Formula	Symmetry	Method	Interband ε2 (0.5 eV)	Interband ε2 (0.75 eV)	Interband ε2 (1 eV)	Interband ε2 (1.25 eV)	Interband ε2 (1.5 eV)	Interband ε2 (2 eV)
Ti<sub>6</sub>TaRh<sub>5</sub>	Immm, #71	r2SCAN	65	54	51	49	46	29